Task: estimate the PBE+D3(BJ) result for Mo-site Fe (FeMo) in 2H-moly disulfide (biaxial ε∥ = +1% on (0001), doping level 1/8).
Answer: unit-cell edge length a 3.179 Å, unit cell dimension c 11.96 Å, ⟨dNN⟩ (dopant site, 6-fold coordination) 2.332 Å and relative change in volume per atom -0.565 %

Q: What does GGA-PBEsol give for Si-site Sb (SbSi) (next to 3 Ge and 1 Si) in ordered Si0.625Ge0.375 (P-43m) (doped with 5% antimony)?
A: The unit-cell edge length a is 5.539 Å, the ⟨dNN⟩ (dopant site, 4-fold coordination) is 2.615 Å and the relative change in volume per atom is 1.546 %.

Task: estimate the GGA-PBEsol result for ordered Ba0.75Sr0.25Si2 (C2/m).
Answer: unit-cell edge length a 12.51 Å, cell parameter along the b axis 4.022 Å and unit cell dimension c 12.47 Å

Q: What does GGA-PBEsol give for Zn-site Ga (GaZn) (site 5 of 5) in ordered Mg0.375Zn0.625O (P3m1) (1 out of 15)?
A: The unit-cell edge length a is 3.265 Å, the unit cell dimension c is 20.66 Å, the ⟨dNN⟩ (dopant site, 4-fold coordination) is 1.895 Å and the relative change in volume per atom is 0.543 %.